Q: What does SevenNet-l3i5 (machine-learned potential) give for Fe1 Ni3 V2 Zn6 in I4mm?
A: The atomic volume is 12.7 A^3/atom.

Task: estimate the DFT-r2SCAN result for Mg2RhNiSb2 in Ibam.
Answer: atomic volume 18.9 A^3/atom

Task: estimate the DFT-HSE06 result for Rb5KAsBi in P3m1.
Answer: atomic volume 47.1 A^3/atom

Task: estimate the DFT-PBEsol result for Ag1 Pt1 in P-3m1.
Answer: atomic volume 15.7 A^3/atom